Calculated properties

crystal & symmetry & system & theory & remark & result \\
\hline
AlGa$_{3}$Sb$_{3}$Bi & Pmm2, No. 25 & - & PET-MAD-S 1.6 (machine-learned potential) & - & bulk modulus 47 GPa \\
PdNiGeSi & P21 & (001) surface, 16.7 Å film & DFT (r2SCAN) & - & mean distance to the nearest neighbour 2.359 Å; distance between the film's outermost nuclei 15.70 Å; shortest distance between two atoms 2.254 Å \\
Ga$_{4}$PAs$_{3}$ & R3m, No. 160 & neutral P vacancy defect ($\mathrm{v_{P}}$), relative to the pure elements, supercell of 32 atoms & DFT (r2SCAN) & doubtful: it includes the strain energy of another functional's geometry & formation energy 3.46 eV \\
Na$_{2}$Si$_{2}$Se$_{5}$ & Cmcm, No. 63 & neutral Si vacancy defect ($\mathrm{v_{Si}}$) (site 2 of 2), periodic cell with 36 atoms & DFT-PBEsol & - & mean outward shift of the defect site's first shell of neighbours -0.448 Å; largest shift of a host atom 1.457 Å \\